First-principles data

When a Zn atom (bonded to 3 O; to 4 O without the defect; 2.00 Å from the defect) at an O vacancy (charge 0; the missing O was bonded to 4 Zn; nearest metals Zn at 1.7 Å, Zn at 1.8 Å, Zn at 2.0 Å, Zn at 2.1 Å and Zn at 2.8 Å) in amorphous InGaZnO_x (In/Ga/Zn molar ratio 1/1/4) is calculated with r²SCAN (remark: not checked against measurements; a learned potential made the glass; with the core hole its sign may differ), the initial-state Zn 1s binding-energy shift (relative to its element's mean in the defect-free film) is 0.70 eV and the initial-state Zn 1s binding-energy shift (relative to the same atom without the defect) is 0.67 eV.
We ran r²SCAN on a Zn atom (bonded to 3 O; to 4 O without the defect; 3.86 Å from the defect) at interstitial H (charge -1; as a hydroxyl; nearest metals Ga at 2.4 Å, Zn at 2.5 Å, Zn at 2.5 Å, In at 2.6 Å and In at 3.1 Å) in low-density amorphous InGaZnO4 (5.24 g/cm³) (remark: not checked against measurements; a learned potential made the glass; metals trap two of the electrons, and in HSE06 such forms are almost never as stable as charge +1; includes a lasting rearrangement of the glass; without the cell's charged background, about 0.2 eV higher per unit of positive charge; with the core hole its sign may differ) and found that its initial-state Zn 1s binding-energy shift (relative to its element's mean in the defect-free film) is 0.79 eV and its initial-state Zn 1s binding-energy shift (relative to the same atom without the defect) is 0.68 eV.
When a Zn atom (bonded to 4 O; 3.32 Å from the defect) at interstitial H (charge -1; as a hydroxyl; nearest metals Zn at 2.4 Å, Zn at 2.4 Å, In at 2.6 Å, Zn at 2.7 Å and Zn at 2.7 Å) in amorphous In-Ga-Zn oxide (In:Ga:Zn = 1:3:6) is calculated with r²SCAN (remark: not checked against measurements; a learned potential made the glass; metals trap two of the electrons, and in HSE06 such forms are almost never as stable as charge +1; without the cell's charged background, about 0.2 eV higher per unit of positive charge; with the core hole its sign may differ), the initial-state Zn 1s binding-energy shift (relative to its element's mean in the defect-free film) is -0.16 eV and the initial-state Zn 1s binding-energy shift (relative to the same atom without the defect) is 0.04 eV.
We ran r²SCAN on a Zn atom (bonded to 4 O; 2.99 Å from the defect) at an O vacancy holding two H (charge +2; as one H on metal and a hydroxyl; the missing O was bonded to 1 In and 3 Zn; nearest metals Zn at 1.7 Å, Zn at 2.2 Å, Zn at 2.2 Å, In at 2.5 Å and Zn at 3.0 Å) in amorphous In-Ga-Zn oxide (In:Ga:Zn = 2:1:3) (remark: not checked against measurements; a learned potential made the glass; without the cell's charged background, about 0.2 eV higher per unit of positive charge; with the core hole its sign may differ) and found that its initial-state Zn 1s binding-energy shift (relative to its element's mean in the defect-free film) is -0.13 eV and its initial-state Zn 1s binding-energy shift (relative to the same atom without the defect) is -0.07 eV.
When a Zn atom (bonded to 5 O; 2.77 Å from the defect) at interstitial H (charge +1; as a hydroxyl; nearest metals Zn at 2.4 Å, Zn at 2.4 Å, In at 2.5 Å, Zn at 2.8 Å and In at 2.9 Å) in amorphous InGaZnO_x (In/Ga/Zn molar ratio 5/1/6) is calculated with r²SCAN (remark: not checked against measurements; a learned potential made the glass; without the cell's charged background, about 0.2 eV higher per unit of positive charge; with the core hole its sign may differ), the initial-state Zn 1s binding-energy shift (relative to its element's mean in the defect-free film) is 0.28 eV and the initial-state Zn 1s binding-energy shift (relative to the same atom without the defect) is 0.18 eV.
When a Zn atom (bonded to 4 O; 3.69 Å from the defect) at an O vacancy holding one H (charge +1; as H on metal; the missing O was bonded to 1 In, 1 Ga and 2 Zn; nearest metals Ga at 1.8 Å, Zn at 1.9 Å, In at 2.4 Å, Zn at 2.6 Å and Ga at 3.6 Å) in amorphous In-Ga-Zn oxide (In:Ga:Zn = 1:3:2) is calculated with r²SCAN (remark: not checked against measurements; a learned potential made the glass; without the cell's charged background, about 0.2 eV higher per unit of positive charge; with the core hole its sign may differ), the initial-state Zn 1s binding-energy shift (relative to its element's mean in the defect-free film) is 0.20 eV and the initial-state Zn 1s binding-energy shift (relative to the same atom without the defect) is 0.06 eV.
We ran r²SCAN on a Zn atom (bonded to 4 O; 2.90 Å from the defect) at interstitial H (charge +1; as a hydroxyl; nearest metals Zn at 2.3 Å, Zn at 2.4 Å, Zn at 2.8 Å, In at 2.9 Å and Zn at 2.9 Å) in amorphous InGaZnO_x (In/Ga/Zn molar ratio 4/2/3) (remark: not checked against measurements; a learned potential made the glass; without the cell's charged background, about 0.2 eV higher per unit of positive charge; with the core hole its sign may differ) and found that its initial-state Zn 1s binding-energy shift (relative to its element's mean in the defect-free film) is 0.28 eV and its initial-state Zn 1s binding-energy shift (relative to the same atom without the defect) is -0.06 eV.
We ran r²SCAN on a Zn atom (bonded to 4 O; 3.69 Å from the defect) at an O vacancy (charge 0; the missing O was bonded to 2 Ga and 1 Zn; nearest metals Ga at 1.4 Å, Zn at 1.8 Å, Ga at 2.1 Å, Ga at 3.3 Å and Zn at 3.3 Å) in a-GaZnO (Ga:Zn = 1:1) (remark: not checked against measurements; a learned potential made the glass; with the core hole its sign may differ) and found that its initial-state Zn 1s binding-energy shift (relative to its element's mean in the defect-free film) is 0.02 eV and its initial-state Zn 1s binding-energy shift (relative to the same atom without the defect) is -0.10 eV.
We ran r²SCAN on a Zn atom (bonded to 4 O; 3.32 Å from the defect) at an O vacancy holding two H (charge 0; as two H on metals; the missing O was bonded to 3 In and 1 Ga; nearest metals Ga at 1.9 Å, In at 2.3 Å, In at 2.3 Å, In at 2.4 Å and In at 3.5 Å) in amorphous In-Ga-Zn oxide (In:Ga:Zn = 5:1:3) (remark: not checked against measurements; a learned potential made the glass; with the core hole its sign may differ) and found that its initial-state Zn 1s binding-energy shift (relative to its element's mean in the defect-free film) is -0.02 eV and its initial-state Zn 1s binding-energy shift (relative to the same atom without the defect) is 0.09 eV.
We ran r²SCAN on a Zn atom (bonded to 4 O; 3.69 Å from the defect) at an O vacancy (charge 0; the missing O was bonded to 2 In and 3 Zn; nearest metals Zn at 1.7 Å, In at 2.0 Å, Zn at 2.2 Å, Zn at 2.6 Å and In at 2.6 Å) in a-InZnO (In:Zn = 1:1) (remark: not checked against measurements; a learned potential made the glass; with the core hole its sign may differ) and found that its initial-state Zn 1s binding-energy shift (relative to its element's mean in the defect-free film) is -0.14 eV and its initial-state Zn 1s binding-energy shift (relative to the same atom without the defect) is -0.04 eV.
When a Zn atom (neighbours O at 1.91, 1.93, 1.95 and 1.97 Å; nearest metal Zn at 2.78 Å; 2.51 Å from the defect) at interstitial H (charge +1; as a hydroxyl; nearest metals Zn at 2.4 Å, Zn at 2.5 Å, Zn at 2.5 Å, Zn at 2.5 Å and In at 2.6 Å) in a-InZnO (In:Zn = 1:3) is calculated with r²SCAN (remark: not checked against measurements; a learned potential made the glass; without the cell's charged background, about 0.2 eV higher per unit of positive charge; with the core hole its sign may differ), the initial-state Zn 1s binding-energy shift (relative to its element's mean in the defect-free film) is 0.23 eV and the initial-state Zn 1s binding-energy shift (relative to the same atom without the defect) is 0.14 eV.
We ran r²SCAN on a Zn atom (bonded to 4 O; 3.65 Å from the defect) at interstitial H (charge -1; as H on metal; nearest metals Zn at 1.6 Å, In at 2.1 Å, Ga at 2.7 Å, In at 2.8 Å and In at 3.3 Å) in amorphous InGaZnO_x (In/Ga/Zn molar ratio 2/2/1) (remark: not checked against measurements; a learned potential made the glass; usually not the lowest form at this charge; includes a lasting rearrangement of the glass; without the cell's charged background, about 0.2 eV higher per unit of positive charge; with the core hole its sign may differ) and found that its initial-state Zn 1s binding-energy shift (relative to its element's mean in the defect-free film) is -0.10 eV and its initial-state Zn 1s binding-energy shift (relative to the same atom without the defect) is 0.19 eV.
We ran r²SCAN on a Zn atom (bonded to 4 O; 3.03 Å from the defect) at an O vacancy (charge +2; the missing O was bonded to 2 Ga and 2 Zn; nearest metals Ga at 1.8 Å, Zn at 2.3 Å, Zn at 2.6 Å, Ga at 2.6 Å and Zn at 3.0 Å) in a-GaZnO (Ga:Zn = 2:1) (remark: not checked against measurements; a learned potential made the glass; includes a lasting rearrangement of the glass; without the cell's charged background, about 0.2 eV higher per unit of positive charge; with the core hole its sign may differ) and found that its initial-state Zn 1s binding-energy shift (relative to its element's mean in the defect-free film) is 0.94 eV and its initial-state Zn 1s binding-energy shift (relative to the same atom without the defect) is 0.95 eV.
When a Zn atom (bonded to 4 O; to 5 O without the defect; 2.60 Å from the defect) at interstitial H (charge -1; as a hydroxyl; nearest metals Ga at 2.3 Å, In at 2.4 Å, Ga at 2.6 Å, Zn at 2.6 Å and In at 2.6 Å) in amorphous InGaZnO_x (In/Ga/Zn molar ratio 1/2/1) is calculated with r²SCAN (remark: not checked against measurements; a learned potential made the glass; metals trap two of the electrons, and in HSE06 such forms are almost never as stable as charge +1; includes a lasting rearrangement of the glass; without the cell's charged background, about 0.2 eV higher per unit of positive charge; with the core hole its sign may differ), the initial-state Zn 1s binding-energy shift (relative to its element's mean in the defect-free film) is 0.39 eV and the initial-state Zn 1s binding-energy shift (relative to the same atom without the defect) is 0.37 eV.